First-principles data

crystal	symmetry	system	functional	remark	result
rutile TiO$_2$	P4$_2$/mnm	Re$_{\mathrm{Ti}}$ defect, 1/16 substitution	DD-RSH-CAM	-	theoretical occupied-unoccupied gap 2.390 eV; total magnetic moment per cell 3 μB; largest atomic spin magnetic moment 1.726 μB
Pb$_7$SnS$_4$Se$_4$	P2/m	Se$_{\mathrm{S}}^{×}$ defect (site 2 of 3), 32 atoms per supercell	DFT-LDA	-	theoretical occupied-unoccupied gap 0.066 eV
ordered In$_{0.5}$Ga$_{0.5}$Sb	I-42d	-	DFT (r2SCAN)	-	theoretical occupied-unoccupied gap 0.166 eV
wurtz-stannite Cu$_2$FeSiS$_4$	-	Ge$_{\mathrm{Si}}$ defect, 1/4 substitution	DFT (PBEsol)	-	theoretical occupied-unoccupied gap 0.000 eV
Cs2Sr2AsSb	P4mm	neutral Sr-on-Cs antisite (14-fold site), 24-atom cell	mBEEF	-	theoretical occupied-unoccupied gap 0.000 eV
ordered KSbSe$_{0.5}$Te$_{1.5}$	P1	Se$_{\mathrm{Sb}}^{×}$ defect (site 1 of 2), 32 atoms per supercell	DD-RSH-CAM	-	theoretical occupied-unoccupied gap 0.883 eV; total magnetic moment per cell 1 μB; largest atomic spin magnetic moment 0.234 μB
Cd$_3$HgZn$_2$S$_6$	P3m1	P$_{\mathrm{S}}$ defect (site 5 of 6), 1/18 substitution	DD-r2SCANH	-	theoretical occupied-unoccupied gap 0.000 eV
gamma-GaSe	R3m	Fe$_{\mathrm{Se}}$ defect (site 2 of 2), 1/14 substitution	HSE06+D3(BJ)	-	theoretical occupied-unoccupied gap 0.000 eV; total magnetic moment per cell 4 μB; largest atomic spin magnetic moment 3.318 μB
pyrite-type PdN$_2$	-	As$_{\mathrm{Pd}}$ defect, 25% As-doped	hybrid DFT (HSE06)	doubtful: a missing or small moment may come from starting with too little spin, or none	theoretical occupied-unoccupied gap 0.000 eV
PbSnSTe	P-1	I$_{\mathrm{Te}}$ defect (next to 4 Pb and 2 Sn), 1/8 substitution	DFT (r2SCAN)	-	theoretical occupied-unoccupied gap 0.000 eV
Ru3Sn7	Im-3m	-	r2SCAN+SOC	-	theoretical occupied-unoccupied gap 0.000 eV
In$_2$GaPSb$_2$	P3m1	Ga$_{\mathrm{P}}^{×}$ defect, 24 atoms per supercell	hybrid DFT (HSE06)	doubtful: the moment doesn't fit the electron count, so bands are partly filled on this k-mesh	theoretical occupied-unoccupied gap 0.000 eV; total magnetic moment per cell 0.750 μB; largest atomic spin magnetic moment 0.138 μB
In2Ga6As3Sb5	Fmm2	neutral Ga-on-In antisite, 32-atom cell	DFT-LDA	-	theoretical occupied-unoccupied gap 0.048 eV
ordered Ta$_{0.5}$Nb$_{0.5}$As	Imm2	Ta$_{\mathrm{Nb}}^{×}$ defect, -2.4% biaxial strain in the (001) plane ({001} in the parent tetragonal cell), 36-atom supercell	DFT (PBEsol)	-	theoretical occupied-unoccupied gap 0.000 eV
TiS$_3$	P2$_1$/m	Pb$_{\mathrm{S}}$ defect (site 3 of 3), 1/24 substitution	rVV10	doubtful: the moment doesn't fit the electron count, so bands are partly filled on this k-mesh	theoretical occupied-unoccupied gap 0.000 eV
PbB$_4$O$_7$	Pmn2$_1$	In$_{\mathrm{Pb}}$ defect, 1/4 substitution	r2SCAN50	-	theoretical occupied-unoccupied gap 4.561 eV; total magnetic moment per cell 1 μB; largest atomic spin magnetic moment 0.279 μB
Cd2Hg2STe3	Cm	-	DFT (PBEsol)	-	theoretical occupied-unoccupied gap 0.000 eV
K$_2$Cu$_3$Se$_4$O$_{12}$	P-1	P$_{\mathrm{O}}$ defect (site 5 of 6), 1/24 substitution	HISS	-	theoretical occupied-unoccupied gap 2.419 eV; total magnetic moment per cell 7 μB; largest atomic spin magnetic moment 0.823 μB
ZrPt$_3$S$_3$Se$_5$	Pm	P$_{\mathrm{S}}$ defect (next to 2 Pt and 1 Zr), 1/6 substitution	rev-vdW-DF2	-	theoretical occupied-unoccupied gap 0.000 eV
PbPdF$_4$	I4/mcm	Fe$_{\mathrm{Pd}}$ defect, 1/4 substitution	hybrid DFT (HSE06)	-	theoretical occupied-unoccupied gap 1.935 eV; total magnetic moment per cell 4 μB; largest atomic spin magnetic moment 3.581 μB
GeS2	P42/nmc	Ta substituting for Ge, 1 in 8	HISS	-	theoretical occupied-unoccupied gap 0.000 eV
NaHgPbSb	F-43m	Se$_{\mathrm{Sb}}$ defect, 1/8 substitution	r2SCAN+rVV10	-	theoretical occupied-unoccupied gap 0.000 eV
barium tin fluoride (BaSnF6)	Fm-3m	neutral copper interstitial defect (Cu(i)), 32-atom cell	HSE12	-	theoretical occupied-unoccupied gap 1.759 eV; total magnetic moment per cell 1 μB; largest atomic spin magnetic moment 0.309 μB
Ge2Si	P31m	neutral Ge vacancy (next to 4 Ge), 36-atom cell	DFT (r2SCAN)	-	theoretical occupied-unoccupied gap 0.000 eV